Calculated properties

When BaLaPd2 (space group #59) is calculated with DFT (r2SCAN), the mean surface energy of the equilibrium shape is 0.44 J/m², the share of the equilibrium shape on its main form of face is 53 %, the flatness of the equilibrium shape is 2.41, the elongation of the equilibrium shape is 1, the sphericity of the equilibrium shape is 0.79 and the formation energy of a 5 nm particle is -0.591 eV per atom.
When LiBC8 (space group #12) is calculated with DFT (r2SCAN), the mean surface energy of the equilibrium shape is 0.46 J/m², the share of the equilibrium shape on its main form of face is 87 %, the flatness of the equilibrium shape is 12.64, the elongation of the equilibrium shape is 1.02 and the sphericity of the equilibrium shape is 0.38.
We ran DFT (r2SCAN) on Sc24Mg8B32F3 (space group #156) and found that its mean surface energy of the equilibrium shape is 0.67 J/m², its share of the equilibrium shape on its main form of face is 74 %, its flatness of the equilibrium shape is 6.78, its elongation of the equilibrium shape is 1, its sphericity of the equilibrium shape is 0.55 and its formation energy of a 5 nm particle is -0.751 eV per atom.
We ran r2SCAN+rVV10 on Y2Si2O7 (space group C2/m) and found that its mean surface energy of the equilibrium shape is 1.09 J/m², its share of the equilibrium shape on its main form of face is 35 %, its flatness of the equilibrium shape is 1.57, its elongation of the equilibrium shape is 1.12, its sphericity of the equilibrium shape is 0.88 and its formation energy of a 5 nm particle is -3.366 eV per atom.
We ran r2SCAN+rVV10 on Ba2La3Zn4 (space group I4/mmm) and found that its mean surface energy of the equilibrium shape is 0.61 J/m², its share of the equilibrium shape on its main form of face is 46 %, its flatness of the equilibrium shape is 1.83, its elongation of the equilibrium shape is 1, its sphericity of the equilibrium shape is 0.85 and its formation energy of a 5 nm particle is -0.074 eV per atom.
When CsTi3O6 (space group C2/m) is calculated with DFT-PBEsol, the mean surface energy of the equilibrium shape is 0.48 J/m², the share of the equilibrium shape on its main form of face is 41 %, the flatness of the equilibrium shape is 2.21, the elongation of the equilibrium shape is 1.31, the sphericity of the equilibrium shape is 0.79 and the formation energy of a 5 nm particle is -2.877 eV per atom.
We ran DFT (r2SCAN) on RbHf2SbS6 (space group #12) and found that its mean surface energy of the equilibrium shape is 0.29 J/m², its share of the equilibrium shape on its main form of face is 44 %, its flatness of the equilibrium shape is 1.95, its elongation of the equilibrium shape is 1.05, its sphericity of the equilibrium shape is 0.84 and its formation energy of a 5 nm particle is -1.377 eV per atom.
We ran DFT (r2SCAN) on KLaPd2 (space group Pmmn) and found that its mean surface energy of the equilibrium shape is 0.22 J/m², its share of the equilibrium shape on its main form of face is 74 %, its flatness of the equilibrium shape is 5.39, its elongation of the equilibrium shape is 1.04, its sphericity of the equilibrium shape is 0.59 and its formation energy of a 5 nm particle is -0.393 eV per atom.
We ran DFT-PBEsol on Zr4Nb4Si8Sb4Se3S (space group #99) and found that its mean surface energy of the equilibrium shape is 0.81 J/m², its share of the equilibrium shape on its main form of face is 64 %, its flatness of the equilibrium shape is 3.84, its elongation of the equilibrium shape is 1, its sphericity of the equilibrium shape is 0.69 and its formation energy of a 5 nm particle is -0.700 eV per atom.
We ran r2SCAN+rVV10 on MoB4 (space group #166) and found that its mean surface energy of the equilibrium shape is 2.87 J/m², its share of the equilibrium shape on its main form of face is 45 %, its flatness of the equilibrium shape is 1, its elongation of the equilibrium shape is 1.14, its sphericity of the equilibrium shape is 0.92 and its formation energy of a 5 nm particle is -0.035 eV per atom.
When Dy2O3 (space group #164) is calculated with DFT (r2SCAN), the mean surface energy of the equilibrium shape is 1.09 J/m², the share of the equilibrium shape on its main form of face is 69 %, the flatness of the equilibrium shape is 1.18, the elongation of the equilibrium shape is 1, the sphericity of the equilibrium shape is 0.87 and the formation energy of a 5 nm particle is -3.741 eV per atom.
When Ca4Th3Sn2As8 (space group #166) is calculated with r2SCAN+rVV10, the mean surface energy of the equilibrium shape is 0.58 J/m², the share of the equilibrium shape on its main form of face is 57 %, the flatness of the equilibrium shape is 2.26, the elongation of the equilibrium shape is 1, the sphericity of the equilibrium shape is 0.76 and the formation energy of a 5 nm particle is -1.158 eV per atom.
When K2BaAl3Si3 (space group #193) (face: (0 0 1)) is calculated with DFT (r2SCAN), the mean surface energy of the equilibrium shape is 0.73 J/m², the flatness of the equilibrium shape is 1.26, the elongation of the equilibrium shape is 1, the sphericity of the equilibrium shape is 0.95, the formation energy of a 5 nm particle is -0.053 eV per atom and the share of the equilibrium shape on {0001} is 15 %.
When Al (space group P4132) is calculated with DFT (r2SCAN), the mean surface energy of the equilibrium shape is 0.91 J/m², the flatness of the equilibrium shape is 1, the elongation of the equilibrium shape is 1, the sphericity of the equilibrium shape is 0.99 and the formation energy of a 5 nm particle is 0.191 eV per atom. As measured, Al (Fm-3m) has a mean surface energy of 0.98 J/m².
When V14Cd3C7 (space group #164) is calculated with DFT (r2SCAN), the mean surface energy of the equilibrium shape is 0.68 J/m², the share of the equilibrium shape on its main form of face is 83 %, the flatness of the equilibrium shape is 9.36, the elongation of the equilibrium shape is 1 and the sphericity of the equilibrium shape is 0.45.
We ran DFT (r2SCAN) on RbMn7Ge2 (space group #63) and found that its mean surface energy of the equilibrium shape is 0.59 J/m², its share of the equilibrium shape on its main form of face is 53 %, its elongation of the equilibrium shape is 1.02 and its formation energy of a 5 nm particle is 0.071 eV per atom.
We ran DFT (r2SCAN) on Hf2Ge2AsTe (space group #99) and found that its mean surface energy of the equilibrium shape is 0.71 J/m², its share of the equilibrium shape on its main form of face is 54 %, its flatness of the equilibrium shape is 2.39, its elongation of the equilibrium shape is 1, its sphericity of the equilibrium shape is 0.76 and its formation energy of a 5 nm particle is -0.576 eV per atom.
We ran r2SCAN+U+rVV10 on Cu2Si2O5 (space group #14) and found that its mean surface energy of the equilibrium shape is 0.55 J/m², its share of the equilibrium shape on its main form of face is 70 %, its flatness of the equilibrium shape is 4.64, its elongation of the equilibrium shape is 1.16, its sphericity of the equilibrium shape is 0.61 and its formation energy of a 5 nm particle is -2.067 eV per atom.
We ran DFT (r2SCAN) on Ni5Fe4S4 (space group #87) and found that its mean surface energy of the equilibrium shape is 0.68 J/m², its share of the equilibrium shape on its main form of face is 56 %, its flatness of the equilibrium shape is 1, its elongation of the equilibrium shape is 1.6 and its formation energy of a 5 nm particle is -0.174 eV per atom.
When Dy2CF2 (space group #164) (face: (0 0 1)) is calculated with r2SCAN+rVV10, the mean surface energy of the equilibrium shape is 0.88 J/m², the share of the equilibrium shape on its main form of face is 54 %, the flatness of the equilibrium shape is 2.11, the elongation of the equilibrium shape is 1, the sphericity of the equilibrium shape is 0.77 and the formation energy of a 5 nm particle is -2.656 eV per atom.
When TiGa3 (space group #221) is calculated with DFT (r2SCAN), the mean surface energy of the equilibrium shape is 0.42 J/m², the flatness of the equilibrium shape is 1, the elongation of the equilibrium shape is 1 and the formation energy of a 5 nm particle is -0.268 eV per atom.
We ran r2SCAN+rVV10 on CsTi3Sb4Te (space group #191) and found that its mean surface energy of the equilibrium shape is 0.49 J/m², its share of the equilibrium shape on its main form of face is 54 %, its flatness of the equilibrium shape is 2.37, its elongation of the equilibrium shape is 1, its sphericity of the equilibrium shape is 0.82 and its formation energy of a 5 nm particle is -0.448 eV per atom.
When CsBaAu2Sb2 (space group #164) is calculated with r2SCAN+rVV10, the mean surface energy of the equilibrium shape is 0.58 J/m², the flatness of the equilibrium shape is 1.36, the elongation of the equilibrium shape is 1, the sphericity of the equilibrium shape is 0.95 and the formation energy of a 5 nm particle is -0.606 eV per atom.
We ran r2SCAN+rVV10 on Sn (space group #63) (remark: with most of the surface rearranged) and found that its mean surface energy of the equilibrium shape is 0.64 J/m², its share of the equilibrium shape on its main form of face is 25 %, its flatness of the equilibrium shape is 1.14, its elongation of the equilibrium shape is 1.04, its sphericity of the equilibrium shape is 0.96 and its formation energy of a 5 nm particle is 0.282 eV per atom. In the lab, Sn (I41/amd) shows a mean surface energy of 0.68 J/m² (solid at melting point).
We ran DFT-PBEsol on Ti24Ge5N21 (space group #164) and found that its mean surface energy of the equilibrium shape is 1.09 J/m², its share of the equilibrium shape on its main form of face is 71 %, its flatness of the equilibrium shape is 4.47, its elongation of the equilibrium shape is 1, its sphericity of the equilibrium shape is 0.62 and its formation energy of a 5 nm particle is -1.558 eV per atom.
When CsTi6Ru8Os8Al8As2 (space group #123) is calculated with DFT (r2SCAN), the mean surface energy of the equilibrium shape is 0.71 J/m², the share of the equilibrium shape on its main form of face is 79 %, the flatness of the equilibrium shape is 7.02, the elongation of the equilibrium shape is 1, the sphericity of the equilibrium shape is 0.53 and the formation energy of a 5 nm particle is -0.491 eV per atom.
We ran DFT (r2SCAN) on Pt6SnBi (space group #99) and found that its mean surface energy of the equilibrium shape is 0.44 J/m², its share of the equilibrium shape on its main form of face is 77 %, its flatness of the equilibrium shape is 6.39, its elongation of the equilibrium shape is 1, its sphericity of the equilibrium shape is 0.55 and its formation energy of a 5 nm particle is -0.098 eV per atom.
When K2Zn5Te6 (space group #115) is calculated with r2SCAN+rVV10, the mean surface energy of the equilibrium shape is 0.33 J/m², the share of the equilibrium shape on its main form of face is 41 %, the flatness of the equilibrium shape is 1.74, the elongation of the equilibrium shape is 1, the sphericity of the equilibrium shape is 0.87 and the formation energy of a 5 nm particle is -0.585 eV per atom.
When KTaB2O6 (space group #33) is calculated with DFT (r2SCAN), the mean surface energy of the equilibrium shape is 0.74 J/m².
We ran DFT (r2SCAN) on Ti3AlSnB3 (space group P-6m2) and found that its mean surface energy of the equilibrium shape is 1.31 J/m², its share of the equilibrium shape on its main form of face is 58 %, its flatness of the equilibrium shape is 2.69, its elongation of the equilibrium shape is 1, its sphericity of the equilibrium shape is 0.77 and its formation energy of a 5 nm particle is -0.571 eV per atom.
We ran DFT (r2SCAN) on HfO2 (space group Pbca) and found that its mean surface energy of the equilibrium shape is 1.49 J/m², its flatness of the equilibrium shape is 1.02, its elongation of the equilibrium shape is 1.14, its sphericity of the equilibrium shape is 0.92 and its formation energy of a 5 nm particle is -3.657 eV per atom.
We ran DFT (r2SCAN) on PbO2 (space group P-1) and found that its mean surface energy of the equilibrium shape is 0.45 J/m², its share of the equilibrium shape on its main form of face is 54 %, its flatness of the equilibrium shape is 2.18, its elongation of the equilibrium shape is 1.6, its sphericity of the equilibrium shape is 0.75 and its formation energy of a 5 nm particle is -0.822 eV per atom.